{"formula": "trigonal Zr5Si3N", "sg": "P-31m, trigonal", "case": "neutral Zr vacancy (17-fold site), 54-atom simulation cell, with respect to the elemental phases", "xc": "r²SCAN", "E_form [eV]": 4.5}
{"formula": "monoclinic Ba4As2ClI", "sg": "P2/m, monoclinic", "case": "neutral Cl vacancy, 32-atom simulation cell, with respect to the elemental phases", "xc": "MACE-MPA-0 (machine-learned potential)", "E_form [eV]": 4.3}
{"formula": "monoclinic La6CO5", "sg": "C2/m, monoclinic", "case": "neutral H interstitial, 36-atom simulation cell, with respect to the elemental phases", "xc": "r²SCAN", "E_form [eV]": -0.1}
{"formula": "HfNbTe4", "sg": "P-3m1", "case": "neutral Hf-on-Nb antisite, 24-atom cell, from the pure elements", "xc": "HSE06+D3(BJ)", "remark": "doubtful: it includes the strain energy of another functional's geometry", "E_form [eV]": -1.6}
{"formula": "cubic V7Ni", "sg": "Im-3m, cubic", "case": "neutral vanadium vacancy (next to 2 Ni and 6 V), Ni-rich limit, 32-atom supercell", "xc": "HSE06", "remark": "doubtful: it includes the strain energy of another functional's geometry", "E_form [eV]": 2.8}
{"formula": "triclinic NiV2F12", "sg": "P-1, triclinic", "case": "neutral F vacancy (site 3 of 6), 45-atom simulation cell, with respect to the elemental phases", "xc": "r²SCAN+rVV10", "remark": "doubtful: a label or description may not fit the structure that was computed", "E_form [eV]": 3.1}
{"formula": "tetragonal NbRu2Cu", "sg": "P4/mmm, tetragonal", "case": "neutral Ru vacancy, 32-atom simulation cell, with respect to the elemental phases", "xc": "BEEF-vdW", "remark": "doubtful: it includes the strain energy of another functional's geometry", "E_form [eV]": 1.3}
{"formula": "monoclinic InAu2Sb", "sg": "Pm, monoclinic", "case": "neutral Au vacancy (next to 2 Au, 4 In and 2 Sb), 32-atom simulation cell, with respect to the elemental phases", "xc": "HSE06", "remark": "doubtful: it includes the strain energy of another functional's geometry", "E_form [eV]": 0.5}
{"formula": "hexagonal SrIn2N2", "sg": "P63/mmc, hexagonal", "case": "neutral Sr vacancy, 40-atom simulation cell, with respect to the elemental phases", "xc": "GGA-PBEsol", "remark": "doubtful", "E_form [eV]": 4.8}
{"formula": "Mg3Ga2GeO8", "sg": "Cm", "case": "neutral O vacancy (site 4 of 8), 28-atom cell, from the pure elements", "xc": "r²SCAN+D3(BJ)-ATM", "E_form [eV]": 6.1}
{"formula": "tetragonal Hf5Bi4", "sg": "I4/m, tetragonal", "case": "neutral Bi self-interstitial, Bi-rich limit, 27-atom supercell", "xc": "rMS-RPBEl", "remark": "doubtful: it includes the strain energy of another functional's geometry", "E_form [eV]": 2.1}
{"formula": "trigonal Al3BN2P2", "sg": "P3m1, trigonal", "case": "neutral O interstitial, 32-atom simulation cell, with respect to the elemental phases", "xc": "MACE-MPA-0 (machine-learned potential)", "E_form [eV]": -2.2}
{"formula": "cubic LiCu3TiTe4", "sg": "P-43m, cubic", "case": "neutral Li antisite on the Ti site, 36-atom simulation cell, with respect to the elemental phases", "xc": "PET-MAD-S 1.6 (machine-learned potential)", "E_form [eV]": 1.7}
{"formula": "rhombohedral Mn2CrGeS6", "sg": "R3, rhombohedral", "case": "neutral Cu interstitial, 30-atom simulation cell, with respect to the elemental phases", "xc": "r²SCAN+rVV10", "remark": "doubtful: it includes the strain energy of another functional's geometry", "E_form [eV]": 0.1}
{"formula": "rhombohedral CuGaSi2O6", "sg": "R3, rhombohedral", "case": "neutral Ga antisite on the Cu site, 40-atom simulation cell, with respect to the elemental phases", "xc": "GGA-PBEsol", "E_form [eV]": 1.4}
{"formula": "orthorhombic Ta4WMo3", "sg": "Pmmm, orthorhombic", "case": "neutral Ta vacancy (next to 4 Mo and 4 W), 32-atom simulation cell, with respect to the elemental phases", "xc": "HSE06", "remark": "doubtful: it includes the strain energy of another functional's geometry", "E_form [eV]": 5.3}
{"formula": "rhombohedral YPt4GaAl2", "sg": "R-3m, rhombohedral", "case": "neutral Y vacancy, 32-atom simulation cell, with respect to the elemental phases", "xc": "SevenNet-0 (machine-learned potential)", "E_form [eV]": 4.0}
{"formula": "double perovskite CaHe2ZrF6", "case": "neutral Zr vacancy, 40-atom simulation cell, with respect to the elemental phases", "xc": "GGA-PBEsol", "remark": "doubtful: the cell's symmetry or starting geometry may have kept it from a lower structure", "E_form [eV]": 24.2}
{"formula": "tetragonal Sr2Rh4CuSb3", "sg": "P-4m2, tetragonal", "case": "neutral Sr vacancy, 30-atom simulation cell, with respect to the elemental phases", "xc": "r²SCAN", "E_form [eV]": 3.5}
{"formula": "tetragonal MgTi2Pd9", "sg": "P4/mmm, tetragonal", "case": "neutral Mg antisite on the Pd site (site 4 of 4), 48-atom simulation cell, with respect to the elemental phases", "xc": "PET-OMat-S (machine-learned potential)", "E_form [eV]": -0.5}
{"formula": "Ti5NbAl2C4", "sg": "P3m1", "case": "neutral Al-on-Ti antisite (site 3 of 5), 48-atom cell, from the pure elements", "xc": "GGA-PBEsol", "E_form [eV]": 1.8}
{"formula": "tetragonal Ta5GaSi2", "sg": "I4/mcm, tetragonal", "case": "neutral Ta vacancy (4-fold site), 32-atom simulation cell, with respect to the elemental phases", "xc": "r²SCAN", "E_form [eV]": 3.7}
{"formula": "trigonal SnGe14Si", "sg": "P3m1, trigonal", "case": "neutral Si antisite on the Sn site, 64-atom simulation cell, with respect to the elemental phases", "xc": "PET-OMat-S (machine-learned potential)", "E_form [eV]": -0.2}
{"formula": "tetragonal Zn3Ga2Ge3N8", "sg": "P-4, tetragonal", "case": "neutral Ga vacancy (site 1 of 2), 32-atom simulation cell, with respect to the elemental phases", "xc": "PET-OMat-S+D3(BJ) (machine-learned potential)", "E_form [eV]": 7.3}
{"formula": "hexagonal Y2NiGe3", "sg": "P6/mmm, hexagonal", "case": "neutral Ge vacancy, 24-atom simulation cell, with respect to the elemental phases", "xc": "LDA", "remark": "doubtful: it includes the strain energy of another functional's geometry", "E_form [eV]": 2.3}
{"formula": "triclinic Sn2SiGe2", "sg": "P1, triclinic", "case": "neutral Sn self-interstitial, 30-atom simulation cell, with respect to the elemental phases", "xc": "r²SCAN", "remark": "doubtful: it includes the strain energy of another functional's geometry", "E_form [eV]": 3.6}
{"formula": "Hf4Cr2CN5", "sg": "P-3m1", "case": "neutral Hf-on-Cr antisite, 48-atom cell, from the pure elements", "xc": "PET-OMat-S (machine-learned potential)", "E_form [eV]": -3.0}
{"formula": "tetragonal ZrInAl2", "sg": "I-4m2, tetragonal", "case": "neutral In antisite on the Zr site, 36-atom simulation cell, with respect to the elemental phases", "xc": "PET-OMat-S (machine-learned potential)", "E_form [eV]": 3.0}
{"formula": "tetragonal bismuth oxybromide", "case": "neutral O vacancy, 24-atom simulation cell, with respect to the elemental phases", "xc": "r²SCAN+D3(BJ)", "E_form [eV]": 4.1}
{"formula": "monoclinic Sn2BiSb3Te8", "sg": "Cm, monoclinic", "case": "neutral Te vacancy (site 6 of 8), 42-atom simulation cell, with respect to the elemental phases", "xc": "rVV10", "E_form [eV]": 1.6}
{"formula": "rhombohedral Ga3Al5P4As4", "sg": "R3m, rhombohedral", "case": "neutral As vacancy (next to 1 Al and 3 Ga), 48-atom simulation cell, with respect to the elemental phases", "xc": "r²SCAN", "E_form [eV]": 3.8}
{"formula": "Cs2NaNbOF5", "sg": "I4mm", "case": "neutral F vacancy (next to 1 Na and 1 Nb), 30-atom cell, from the pure elements", "xc": "r²SCAN", "E_form [eV]": 6.8}